one S atom filling a single Nb vacancy 3.3 Å beneath the Si-terminated (10-12) facet of NbSi2, S relaxes off the site / BEEF-vdW on rescaled rev-vdW-DF2 geometries (remark: the same calculation in rev-vdW-DF2 missed its lab check on pure metals; metastable, as a structure with a displaced host atom lies lower) / reaction energy for substituting S for Nb, consuming H2S(g) and releasing H2(g) and Nb(s): 3.86 eV / segregation energy relative to the equivalent site 4.1 Å below the surface (negative if this site is favored): -0.39 eV
substitutional palladium on an tungsten site in a-W2N, mean over sites / RPBE on r2SCAN geometries (remark: not checked against measurements; a learned potential made the glass) / substitution energy with bulk Pd and bulk W as reference states: 0.00 eV
one Zn dopant at a first-layer W lattice site of the W(100) slab / RPBE on rescaled rev-vdW-DF2 geometries (remark: the same calculation in rev-vdW-DF2 missed its lab check on pure metals; a whole plane shifted sideways, so it may depend on the slab's size) / formation energy of substitutional Zn on the W site (referenced to the elemental solids): -0.90 eV / segregation energy relative to the equivalent site 4.6 Å below the surface (negative if this site is favored): -2.35 eV
Pt in place of one Si atom 5.0 Å below the Ni/Si-terminated NiSi(010) surface, axes b < a < c / r2SCAN+rVV10 on rescaled rev-vdW-DF2 geometries (remark: the same calculation in rev-vdW-DF2 missed its lab check on pure metals) / formation energy of substitutional Pt on the Si site (referenced to the elemental solids): 1.61 eV
one Sn atom filling a single Mo vacancy 2.4 Å beneath the Si-terminated (110) facet of Mo3Si / RPBE on rescaled rev-vdW-DF2 geometries (remark: the same calculation in rev-vdW-DF2 missed its lab check on pure metals; metastable, as a structure with a displaced host atom lies lower) / E_f(Sn_Mo) with μ_Sn from solid α-Sn and μ_Mo from solid Mo: 2.91 eV / segregation energy relative to the equivalent site 4.1 Å below the surface (negative if this site is favored): 0.00 eV
single As-for-Si substitution 3.4 Å under the mixed Si–Ti termination of TiSi(210), axes b < c < a / BEEF-vdW on rescaled rev-vdW-DF2 geometries (remark: the same calculation in rev-vdW-DF2 missed its lab check on pure metals) / As-on-Si defect formation energy E_f (chemical potentials: gas-phase AsH3 − 3/2 H2 for As, elemental solid for Si): -0.31 eV / segregation energy relative to the equivalent site 5.0 Å below the surface (negative if this site is favored): 0.00 eV
substitutional Ni at the Si site 3.0 Å below the Co/Si-terminated CoSi(100) surface / BEEF-vdW on rescaled rev-vdW-DF2 geometries (remark: the same calculation in rev-vdW-DF2 missed its lab check on pure metals; the clean slab may be magnetic) / formation energy of substitutional Ni with respect to elemental solid Si and ferromagnetic bulk Ni: 1.59 eV
W occupying a single Si vacancy 3.5 Å below the δ-Ni2Si(100) surface with Ni termination, axes b < a < c / rev-vdW-DF2 (remark: this method missed its lab check on pure metals; the clean slab may be magnetic; metastable, as a structure with a displaced host atom lies lower) / formation energy of substitutional W on the Si site (referenced to the elemental solids): 2.66 eV
Cl in place of one Co atom 4.1 Å below the Al/Co-terminated CoAl(110) surface / r2SCAN+rVV10 on rescaled rev-vdW-DF2 geometries (remark: the same calculation in rev-vdW-DF2 missed its lab check on pure metals; the slab may have a lower magnetic state) / substitutional defect formation energy E_f (Cl source: gaseous HCl − ½ H2, Co sink: ferromagnetic solid Co): 5.50 eV
single Sb-for-Ti substitution 4.2 Å under the Al-terminated (110) face of γ-phase TiAl, indices of the four-atom cell / BEEF-vdW on rescaled rev-vdW-DF2 geometries (remark: the same calculation in rev-vdW-DF2 missed its lab check on pure metals) / Sb-on-Ti defect formation energy E_f (chemical potentials: gas-phase SbH3 − 3/2 H2 for Sb, elemental solid for Ti): -0.22 eV
one N dopant at a first-layer Ir lattice site of the Ir(100) slab, N relaxes off the site / r2SCAN+rVV10 on rescaled rev-vdW-DF2 geometries (remark: the same calculation in rev-vdW-DF2 missed its lab check on pure metals; the real surface reconstructs, unlike this one) / N-on-Ir defect formation energy E_f (chemical potentials: gas-phase NH3 − 3/2 H2 for N, elemental solid for Ir): 1.19 eV / segregation energy relative to the equivalent site 3.8 Å below the surface (negative if this site is favored): -3.75 eV
single Ir-for-Al substitution 2.1 Å under the mixed Al–Ni termination of NiAl(110) / BEEF-vdW on rescaled rev-vdW-DF2 geometries (remark: the same calculation in rev-vdW-DF2 missed its lab check on pure metals) / formation energy of substitutional Ir on the Al site (referenced to the elemental solids): 1.29 eV / segregation energy relative to the equivalent site 4.2 Å below the surface (negative if this site is favored): -0.07 eV
substitutional As on one Si site 4.4 Å below the Si-terminated C54-TiSi2(111) surface, axes a < b < c / r2SCAN+rVV10 on rescaled rev-vdW-DF2 geometries (remark: the same calculation in rev-vdW-DF2 missed its lab check on pure metals; the clean surface is partly reconstructed) / As-on-Si defect formation energy E_f (chemical potentials: gas-phase AsH3 − 3/2 H2 for As, elemental solid for Si): -0.56 eV
W substituting for one Si atom at a depth of 2.6 Å in Si-terminated RhSi(011) (MnP structure), axes b < a < c / r2SCAN+rVV10 on rescaled rev-vdW-DF2 geometries (remark: the same calculation in rev-vdW-DF2 missed its lab check on pure metals; a whole plane shifted sideways, so it may depend on the slab's size) / formation energy of substitutional W on the Si site (referenced to the elemental solids): 3.02 eV
B in place of one Si atom 3.1 Å below the Si-terminated PtSi(011) surface, axes b < a < c / rev-vdW-DF2 (remark: this method missed its lab check on pure metals) / B-on-Si defect formation energy E_f (chemical potentials: gas-phase BH3 − 3/2 H2 for B, elemental solid for Si): 0.22 eV / segregation energy relative to the equivalent site 5.1 Å below the surface (negative if this site is favored): -0.10 eV
Ag-doped stepped Mo(321) (one dopant atom on the Mo site 4.0 Å below the surface) / r2SCAN+rVV10 on rescaled rev-vdW-DF2 geometries (remark: the same calculation in rev-vdW-DF2 missed its lab check on pure metals) / formation energy of substitutional Ag on the Mo site (referenced to the elemental solids): 1.98 eV
substitutional Sn on one Si site 1.5 Å below the Si-terminated IrSi(011) surface, axes b < a < c / BEEF-vdW on rescaled rev-vdW-DF2 geometries (remark: the same calculation in rev-vdW-DF2 missed its lab check on pure metals; metastable, as the impurity lies lower away from the site) / E_f(Sn_Si) with μ_Sn from solid α-Sn and μ_Si from solid Si: 1.79 eV
Zn in place of one Si atom in the top plane of the Mo/Si-terminated tetragonal MoSi2(110) surface / r2SCAN+rVV10 on rescaled rev-vdW-DF2 geometries (remark: the same calculation in rev-vdW-DF2 missed its lab check on pure metals) / formation energy of substitutional Zn on the Si site (referenced to the elemental solids): 0.26 eV / segregation energy relative to the equivalent site 4.5 Å below the surface (negative if this site is favored): -0.96 eV
I in place of one Ta atom 4.2 Å below the Si-terminated TaSi2(10-12) surface / rev-vdW-DF2 (remark: this method missed its lab check on pure metals; metastable, as a structure with a displaced host atom lies lower) / I_Ta defect formation energy with chemical potentials fixed by gas-phase HI minus ½ H2 for I and the elemental solid for Ta: 6.33 eV
Ta(110) with one Ta atom 2.2 Å below the surface replaced by Hf / BEEF-vdW on rescaled rev-vdW-DF2 geometries (remark: the same calculation in rev-vdW-DF2 missed its lab check on pure metals) / formation energy of substitutional Hf on the Ta site (referenced to the elemental solids): 0.39 eV / segregation energy relative to the equivalent site 4.6 Å below the surface (negative if this site is favored): -0.01 eV
CsCl-type RuSi(110) slab with one As-for-Ru substitution 4.2 Å below its Ru/Si-terminated surface / rev-vdW-DF2 (remark: this method missed its lab check on pure metals) / As-on-Ru defect formation energy E_f (chemical potentials: gas-phase AsH3 − 3/2 H2 for As, elemental solid for Ru): 3.45 eV
W in place of one Rh atom in the top plane of the Rh(110) surface / BEEF-vdW on rescaled rev-vdW-DF2 geometries (remark: the same calculation in rev-vdW-DF2 missed its lab check on pure metals) / formation energy of substitutional W on the Rh site (referenced to the elemental solids): -0.22 eV / segregation energy relative to the equivalent site 5.2 Å below the surface (negative if this site is favored): 0.83 eV
Cu(110) with one Cu atom 3.7 Å below the surface replaced by Ag / rev-vdW-DF2 (remark: this method missed its lab check on pure metals) / formation energy of substitutional Ag on the Cu site (referenced to the elemental solids): 0.41 eV
one Ge dopant at a first-layer Pd lattice site of the Pd(100) slab / BEEF-vdW on rescaled rev-vdW-DF2 geometries (remark: the same calculation in rev-vdW-DF2 missed its lab check on pure metals) / formation energy of substitutional Ge on the Pd site (referenced to the elemental solids): -1.86 eV / segregation energy relative to the equivalent site 3.9 Å below the surface (negative if this site is favored): -0.22 eV
Ru(0001) with one Ru atom 2.1 Å below the surface replaced by Ga / BEEF-vdW on rescaled rev-vdW-DF2 geometries (remark: the same calculation in rev-vdW-DF2 missed its lab check on pure metals) / Ga-on-Ru defect formation energy E_f (chemical potentials: gas-phase GaH3 − 3/2 H2 for Ga, elemental solid for Ru): -1.54 eV / segregation energy relative to the equivalent site 4.2 Å below the surface (negative if this site is favored): -0.11 eV
single As-for-Si substitution 2.6 Å under the mixed Si–Ti termination of Ti5Si3(0001) / rev-vdW-DF2 (remark: this method missed its lab check on pure metals) / As-on-Si defect formation energy E_f (chemical potentials: gas-phase AsH3 − 3/2 H2 for As, elemental solid for Si): -1.25 eV / segregation energy relative to the equivalent site 5.1 Å below the surface (negative if this site is favored): 0.02 eV
Sc in place of one Al atom in the top plane of the Al/Sc-terminated Al3Sc(111) surface / BEEF-vdW on rescaled rev-vdW-DF2 geometries (remark: the same calculation in rev-vdW-DF2 missed its lab check on pure metals) / formation energy of substitutional Sc on the Al site (referenced to the elemental solids): 0.27 eV / segregation energy relative to the equivalent site 4.9 Å below the surface (negative if this site is favored): -0.51 eV
substitutional W at the Ru site 4.2 Å below the Al/Ru-terminated RuAl(110) surface / rev-vdW-DF2 (remark: this method missed its lab check on pure metals) / formation energy of substitutional W on the Ru site (referenced to the elemental solids): 1.30 eV
one Cl atom filling a single Ta vacancy 4.0 Å beneath the Al-terminated (110) facet of Al3Ta, Cl relaxes off the site / RPBE on rescaled rev-vdW-DF2 geometries (remark: the same calculation in rev-vdW-DF2 missed its lab check on pure metals) / Cl_Ta defect formation energy with chemical potentials fixed by gas-phase HCl minus ½ H2 for Cl and the elemental solid for Ta: 3.16 eV
Ti in place of one Rh atom 4.3 Å below the Al/Rh-terminated RhAl(110) surface / r2SCAN+rVV10 on rescaled rev-vdW-DF2 geometries (remark: the same calculation in rev-vdW-DF2 missed its lab check on pure metals) / formation energy of substitutional Ti on the Rh site (referenced to the elemental solids): 2.54 eV
one P atom filling a single Co vacancy 3.8 Å beneath the Si-terminated (111) facet of CoSi2 / RPBE on rescaled rev-vdW-DF2 geometries (remark: the same calculation in rev-vdW-DF2 missed its lab check on pure metals; the thin clean slab is slightly more stable with its upper planes slid) / substitutional formation energy E_f (μ_P from gaseous PH3 minus 3/2 H2, μ_Co from ferromagnetic solid Co): 1.64 eV
Mg in place of one Co atom in the top plane of the ferromagnetic Co(0001) surface, Mg relaxes off the site / RPBE on rescaled rev-vdW-DF2 geometries (remark: the same calculation in rev-vdW-DF2 missed its lab check on pure metals) / reaction energy for substituting Mg for Co, consuming solid Mg and forming ferromagnetic solid Co: -0.31 eV / segregation energy relative to the equivalent site 4.0 Å below the surface (negative if this site is favored): -1.05 eV